First-principles data

formula  system  functional  remark  result
In on Si's site near the interface of SiO2 on Si(001)  distance from interface 1 into the Si: 3.6 Å  HISS  one site in one model; one charge is only metastable; the same calculation in HSE06 missed its lab check  transition level above valence band of Si (+1/0) -0.10 eV
O vacancy near the interface of HfO₂/SiO₂ on Si(001)  2.1 Å into the amorphous SiO2 from interface 2, the first interface of SiO2 with HfO2, at a site bonded to 2 Si  HSE06  one site in one model; a metastable level; includes a wider rearrangement of the stack; not converged with the cell's size; this method missed its lab check  transition level above valence band of Si (+2/+1) 0.29 eV; transition level below conduction band of Si (+2/+1) 0.84 eV; transition level above valence band of amorphous SiO2 (+2/+1) 3.94 eV; transition level below conduction band of amorphous SiO2 (+2/+1) 3.53 eV; transition level above valence band of amorphous HfO2 (+2/+1) 3.48 eV; transition level below conduction band of amorphous HfO2 (+2/+1) 2.07 eV
regular Si-Si bond with added F near the interface of Si4O5N2 on Si(001)  distance from interface 1 into the Si: 1.0 Å  TASK  one site in one model; the defect moves or rebonds away from this site; the same calculation in HSE06 missed its lab check  transition level above valence band of Si (+1/0) 0.78 eV; transition level above valence band of Si (0/-1) 0.76 eV